Si, As_Si–V_Si pair, total magnetic moment 1 μB for q = 0 and 0 μB for q = -1 by DFT-HSE06 (remark: the spin is unsure; such values missed their lab check) => luminescence band width at 0 K for capture of a hole by the defect with charge -1 0.07 eV
a-InGaZnO4, Zn atom (bonded to 4 O; to 5 O without the defect; 2.77 Å from the defect) at an O vacancy holding two H (charge +2; as one H on metal and a hydroxyl; the missing O was bonded to 3 In and 1 Ga; nearest metals In at 2.1 Å, In at 2.2 Å, Ga at 2.3 Å, In at 2.4 Å and Ga at 3.4 Å) by HSE06 on r2SCAN geometries (remark: such values missed their lab check; a learned potential made the glass) => zinc-67 quadrupolar coupling C_Q -18.7 MHz
the gas-phase reaction Y(iPrCp)3 → Y(iPrCp)2 + iPrCp by ωB97M-V//PBE0-D3(BJ) (remark: not checked against measurements) => BDE at 298 K 410.4 kJ/mol, ΔG_rxn at 298 K and 1 bar 344 kJ/mol, ΔG_rxn at 500 K and 1 bar 297 kJ/mol, ΔG_rxn at 700 K and 1 bar 250 kJ/mol
monoclinic HfO2 [P21/c], Se on O's site, on the O site with 3 Hf neighbours at a mean 2.08 Å, net spin 0 μB at charge +4 and 1 μB at charge +3, in a metastable form at charge +4 by HSE06 + one-dimensional multiphonon theory (remark: it has rearranged away from the named sites; one charge is never the lowest (negative U); other routes probably dominate; such values missed their lab check badly, and real capture can be far faster) => direct multiphonon electron capture cross-section at room temperature, charge state +4 3.2e-24 cm², direct multiphonon electron capture cross-section at 150 K, charge state +4 1.3e-24 cm², direct multiphonon electron capture cross-section at 450 K, charge state +4 1.8e-23 cm², electron trapping coefficient at room temperature via direct multiphonon emission, trap charge state +4 prior to capture 3e-17 cm³/s, thermal activation energy of σn near 300 K, electron capture at q = +4 0.08 eV
ligand-exchange pathway from VOCl3 + Zn(C2H5)2 to VO(C2H5)Cl2 + Zn(C2H5)Cl in the gas phase by transition-state theory with Eckart tunneling on ωB97M-V//ωB97X-D3(BJ) (remark: not checked against measurements) => log₁₀ of the rate coefficient in cm³ molecule⁻¹ s⁻¹ at 100 °C in the high-pressure limit -18.0, log₁₀ of the rate coefficient in cm³ molecule⁻¹ s⁻¹ at 200 °C in the high-pressure limit -17.5, log₁₀ of the rate coefficient in cm³ molecule⁻¹ s⁻¹ at 300 °C in the high-pressure limit -17.1, log₁₀ of the rate coefficient in cm³ molecule⁻¹ s⁻¹ at 400 °C in the high-pressure limit -16.8
Al, diffusion of the Mn_Al-V_Al complex, path: the lowest for long-range travel by DFT-PBEsol => E_mig 1.37 eV
(allyl)(cyclopentadienyl)palladium adsorbed on hydroxylated α-Al2O3(0001), with 15.3 bridging OH per nm², coverage 0.73 per nm², intact by rev-vdW-DF2//r2SCAN+rVV10 (remark: not checked against measurements) => adsorption energy (negative if bound) -0.76 eV
bare C54-phase TiSi2(001), I atom (bonded to Ti of the surface; one of 2 alike) of reacted SiH2I2 (split into SiH2 (on Si and Ti) and 2 × I (on Ti)), surface coverage 0.64 nm⁻² by r2SCAN ΔSCF on r2SCAN+rVV10 geometries (remark: not checked against measurements; the thin slab distorts; the surface is metastable, as it has a lower form; other products may be lower) => I 3d5/2 core-electron binding energy shift (ΔCEBE) relative to I bound to Si in an isolated SiH2I2 molecule once the adsorbate-free substrate's work function is added -3.93 eV, I 3d5/2 CLS in the initial-state approximation, relative to I bonded to Si in gas-phase SiH2I2, after addition of the adsorbate-free slab's work function -1.37 eV, final-state relaxation contribution to the I 3d5/2 chemical shift from iodine bonded to silicon in the free SiH2I2 molecule, vacuum-referenced by adding the adsorbate-free surface's work function -2.56 eV
Mo(110), with half a layer of O in threefold hollows (2×1), surface Mo atom (bonded to O and 10 Mo, and to 2 C of the adsorbate; 0.9 Å below the adsorbate-free surface's top heavy atom) beside intact adsorbed CoCp(CO)2, coverage 0.89 per nm² by r2SCAN ΔSCF on r2SCAN+rVV10 geometries (remark: its lab check passed, but had no case like this) => Fermi-referenced Mo 3d5/2 XPS binding energy calibrated to a single measured peak 228.35 eV, Mo 3d5/2 chemical shift referenced to the substrate's own Mo 3d5/2 line 0.46 eV, Mo 3d5/2 XPS shift due to initial-state effects, measured from the substrate's own peak 0.59 eV, Mo 3d5/2 final-state shift vs. the substrate line -0.13 eV
AlAs, point defect Cu_i, defects of charge +1 at 1×10²⁰ cm⁻³, 300 K, single-mode relaxation time approximation, no scattering by free electrons or holes by r2SCAN + T-matrix and Boltzmann transport (remark: this method missed its lab check on dopants that give free carriers; the defect's scattering is probably a little low) => phonon frequency at 50% cumulative lattice thermal conductivity 2.1 THz, mean free path below which phonons carry 50% of the heat 160 nm
a-InGaZnO (In:Ga:Zn = 5:1:6), In atom (neighbours O at 2.12, 2.15, 2.17, 2.17, 2.32 and 2.32 Å; nearest metal In at 2.95 Å), quenched sample no. 3, free of defects by HSE06 ΔSCF on r2SCAN geometries (remark: not checked against measurements; a learned potential made the glass) => In 3d binding energy relative to the average for indium in the defect-free film 0.02 eV
bare (0001) face of ruthenium, tetrakis(dimethylamido)hafnium adsorbed on a full inhibitor layer of methanesulfonic acid (bound by MeSO3H → CH3SO3* + ½ H2; 5.7 per nm²), less one molecule per cell,, 1.57 nm² supercell by rev-vdW-DF2//r2SCAN+rVV10 (remark: not checked against measurements; the inhibitors move aside, over an unknown barrier) => E_ads of the molecule (negative = bound) -1.14 eV